Calculated properties

When Ag2CdO4 (#88) is calculated with r²SCAN+U, the calculated bandgap is 1.11 eV. We ran r²SCAN0 on dilead oxide sulfate (#12) and found that its calculated bandgap is 5.35 eV. When Ca3SbCl3 (#221) is calculated with hybrid DFT (HSE06), the calculated bandgap is 2.74 eV. When TaCoGe (Pnma) is calculated with DFT (r2SCAN), the calculated bandgap is 0.00 eV.